Calculations on a W₀.₂₅Mo₀.₇₅Se₂/HfSeS heterobilayer with r2SCAN+rVV10 with HSE06 band edges yield a ΔE_c (W0.25Mo0.75Se2 relative to HfSeS) of 0.949 eV.

With r2SCAN+rVV10 with HSE06 band edges, we obtain for a MoTeS/ZrSe₂ heterobilayer a ΔE_c (MoTeS relative to ZrSe₂) of 0.173 eV.

With r2SCAN+rVV10 with HSE06 band edges, we obtain for a MoTe₂/GaS heterobilayer a ΔE_c (MoTe₂ relative to GaS) of -0.179 eV.

Calculations on a WSSe/PtTeS heterobilayer with r2SCAN+rVV10 with HSE06 band edges (remark: unreliable, as it has next to no gap) yield a ΔE_c (WSSe relative to PtTeS) of 1.707 eV.

Calculations on a ZrSSe/W₀.₇₅Mo₀.₂₅Se₂ heterobilayer with r2SCAN+rVV10 with HSE06 band edges yield a ΔE_c (ZrSSe relative to W0.75Mo0.25Se2) of -1.291 eV.

With r2SCAN+rVV10 with HSE06 band edges, we obtain for a WSeS/MoTe₂ heterobilayer a ΔE_c (WSeS relative to MoTe₂) of -0.246 eV.

Calculations on MoSeTe on PtSTe with r2SCAN+rVV10 with HSE06 band edges yield a ΔE_c (MoSeTe relative to PtSTe) of 0.272 eV.

Calculations on a HfSSe/WTe₂ heterobilayer with r2SCAN+rVV10 with HSE06 band edges (remark: unreliable, as it has next to no gap) yield a ΔE_c (HfSSe relative to WTe₂) of -1.100 eV.

With r2SCAN+rVV10 with HSE06 band edges, we obtain for a WSTe/PdSe₂ heterobilayer a ΔE_c (WSTe relative to PdSe₂) of 0.629 eV.

Calculations on a MoTeSe/WS₂ heterobilayer with r2SCAN+rVV10 with HSE06 band edges yield a ΔE_c (MoTeSe relative to WS₂) of -0.367 eV.

With r2SCAN+rVV10 with HSE06 band edges, we obtain for BiOBr on In2Se3-oct a ΔE_c (BiOBr relative to In₂Se₃-oct) of 0.536 eV.

Calculations on HfNI on HfNCl with r2SCAN+rVV10 with HSE06 band edges yield a ΔE_c (HfNI relative to HfNCl) of 0.274 eV.

With r2SCAN+rVV10 with HSE06 band edges, we obtain for phosphorene on MoSeS a ΔE_c (phosphorene relative to MoSeS) of 0.495 eV.

Calculations on a ZrSSe/WSi₂N₄ heterobilayer with r2SCAN+rVV10 with HSE06 band edges yield a ΔE_c (ZrSSe relative to WSi₂N₄) of -2.005 eV.

Calculations on a ZrS₃/InSe heterobilayer with r2SCAN+rVV10 with HSE06 band edges yield a ΔE_c (ZrS₃ relative to InSe) of -0.508 eV.

With r2SCAN+rVV10 with HSE06 band edges, we obtain for a ZrSeS/PtTe₂ heterobilayer (remark: unreliable, as it has next to no gap) a ΔE_c (ZrSeS relative to PtTe₂) of -0.662 eV.